Simulation summary

Compound	Space group	System	Theory	Electron affinity [eV]
AgCu2PSe4(100) surface	I-42m, tetragonal	slab thickness = 8.6 Å	DFT (PBEsol)	4.4
Fr5Br4I(100) surface	Immm, orthorhombic	slab thickness = 10.5 Å	HSEsol	1.6
HgZn4STe4(11-20) surface	R3m, rhombohedral	slab thickness = 6.4 Å	HSE06 hybrid DFT	3.5
Rb2NaIrBr6	P-3m1	(10-10) surface, 6.4 Å film	DFT (PBEsol)	3.0